HfCu3Te4 (P-43m, no. 215)
functional: rev-vdW-DF2
net magnetic moment μ: 0.00 μ_B/atom

Rb3O (P63/mcm)
functional: r2SCAN meta-GGA
net magnetic moment μ: 0.00 μ_B/atom

ordered In0.25Al0.75As (P-43m, no. 215)
functional: r2SCAN meta-GGA
net magnetic moment μ: 0.00 μ_B/atom

L12 SnPt3 (Pm-3m, no. 221)
functional: MS2
net magnetic moment μ: 0.00 μ_B/atom

Sc3Zn2Al (Cmmm)
functional: DFT (PBEsol)
net magnetic moment μ: 0.00 μ_B/atom

InZnSbSe (R3m, no. 160)
functional: r²SCAN+rVV10
net magnetic moment μ: 0.00 μ_B/atom

Ru2Sc3Ge3 (Cmcm, no. 63)
functional: r2SCAN meta-GGA
net magnetic moment μ: 0.00 μ_B/atom

alpha-tin tungstate
functional: r²SCANh
net magnetic moment μ: 0.00 μ_B/atom

Mg2CdSe3 (Cmc21)
functional: r2SCAN meta-GGA
net magnetic moment μ: 0.00 μ_B/atom

Zn4Pt2Ac (P42/mnm, no. 136)
functional: r2SCAN meta-GGA
net magnetic moment μ: 0.00 μ_B/atom

Y3C2 (P-3m1, no. 164)
functional: r2SCAN meta-GGA
net magnetic moment μ: 0.00 μ_B/atom

Fe7Nb6 μ phase
functional: r2SCAN meta-GGA
net magnetic moment μ: 0.00 μ_B/atom

Ag2MgGeSe4 (I-4)
functional: r²SCANh
net magnetic moment μ: 0.00 μ_B/atom

AgIn3Sb2Te2 (P-4m2)
functional: HSE06+D3
net magnetic moment μ: 0.00 μ_B/atom

Mo4Ti2Si5 (Ibam, no. 72)
functional: r2SCAN meta-GGA
net magnetic moment μ: 0.00 μ_B/atom

Ta4Ni3 (P6/mmm)
functional: r2SCAN meta-GGA
net magnetic moment μ: 0.00 μ_B/atom

Pt4Y (Imma, no. 74)
functional: r2SCAN meta-GGA
net magnetic moment μ: 0.00 μ_B/atom

V2DyRb3O8 (P-3m1, no. 164)
functional: r2SCAN meta-GGA
remark: 4f moments left out
net magnetic moment μ: 0.00 μ_B/atom

rhombohedral bismuth telluride
functional: r²SCAN+rVV10
net magnetic moment μ: 0.00 μ_B/atom

CuInSiS4 (I-4)
functional: r2SCAN meta-GGA
net magnetic moment μ: 0.00 μ_B/atom

SnZn5La2 (Cmcm, no. 63)
functional: r2SCAN meta-GGA
net magnetic moment μ: 0.00 μ_B/atom

ThPtSn (F-43m)
functional: r²SCAN+rVV10
net magnetic moment μ: 0.00 μ_B/atom

Zn4La (Cmcm, no. 63)
functional: r2SCAN meta-GGA
net magnetic moment μ: 0.00 μ_B/atom

nickel (Fm-3m, no. 225)
functional: r2SCAN meta-GGA
net magnetic moment μ: 0.74 μ_B/atom
measured: saturation moment per atom = 0.6 μB (bulk value)

In2GeSe (I-42d, no. 122)
functional: HSE06+D3
net magnetic moment μ: 0.00 μ_B/atom

Co3NiAgO8 (C2/m, no. 12)
functional: r²SCAN+U
net magnetic moment μ: 0.00 μ_B/atom

ordered MgPbAs0.5P1.5 (C2, no. 5)
functional: r²SCAN+rVV10
net magnetic moment μ: 0.00 μ_B/atom

Fe2Mn3 (R-3m, no. 166)
functional: r2SCAN meta-GGA
remark: the magnetic order is undecided
net magnetic moment μ: 0.00 μ_B/atom

beta-silver metavanadate (Cm, no. 8)
functional: r²SCAN+rVV10
net magnetic moment μ: 0.00 μ_B/atom

potassium tetratitanate (C2/m, no. 12)
functional: r2SCAN meta-GGA
net magnetic moment μ: 0.00 μ_B/atom

ordered ZnTe0.25S0.75 (Pmn21, no. 31)
functional: HSEsol
net magnetic moment μ: 0.00 μ_B/atom

NaHg12 (Im-3)
functional: r2SCAN meta-GGA
net magnetic moment μ: 0.00 μ_B/atom